Computed values

Task: estimate the PET-OMat-S (machine-learned potential) result for LiTaIrGa in F-43m.
Answer: polycrystalline P-wave velocity 4.804 km s⁻¹, transverse wave speed cT in a polycrystalline solid 2.573 km s⁻¹ and Debye temperature (elastic) 350.4 K

Task: estimate the MS2 result for Rb2LiAlF6 in P-3m1 (remark: doubtful: it includes the strain energy of another functional's geometry).
Answer: E_f -3.21 eV/atom